Q: What does r2SCAN give for the 30° Shockley partial in SiC (F-43m) (Burgers vector 1/6⟨112⟩, line along ⟨110⟩, glide plane (111), core structure: glide set, with its core atoms paired along the line, dipole array with cores 15 Å apart) (remark: not checked against measurements)?
A: The shortest Si-C bond (at the C core) is 1.81 Å, the longest Si-C bond (at the C core) is 1.98 Å and the C-C bond length (at the C core) is 1.74 Å.